Simulation summary

HSE06 run on strontium lutetium oxide (SrLu2O4) (No. 63), point defect Ca_Sr, 1/4 substitution finished: theoretical widest gap near the Fermi level = 4.747 eV, theoretical gap between filled and empty levels = 4.747 eV